1. TiSi2O6 glass, one CO2 molecule: transition-state theory on rev-vdW-DF2 on r²SCAN+rVV10 geometries (remark: not checked against measurements; a learned potential made the glass; may hold only below about 10^3 Pa; for the intact gas, which may also react with the glass; uncertain by an order of magnitude or more; a real film may be far more permeable; in some cells counted from a lower form of the glass) decadic logarithm of the gas permeability coefficient in mol/(m s Pa), low-concentration limit, 25 °C, median of 5 model cells -35.8